With r²SCAN+rVV10//rev-vdW-DF2, we obtain for the elementary step *HCOOH → *COOH + *H on Rh(111) in the presence of 1.9 adsorbed MeCp per nm² (A = 1.57 nm²) (remark: not checked against measurements; the slab's lower magnetic state isn't used) a ΔE of reaction with adsorbates at infinite separation of -0.94 eV. Calculations on F_As in GaAs (C2v-symmetric defect, net charge +2) with PBEsol at r²SCAN's lattice yield a ⟨d(F–Ga)⟩ (defect F, 2 neighbors, 64-site cell, 1 k-point) of 2.058 Å.